Within r2SCAN+SOC, VZrCN (space group R3m) is found to have an electronic density of states near the Fermi level (within about 0.2 eV) of 0.440 states/eV per atom and an average Fermi velocity of 4.050 10⁵ m/s.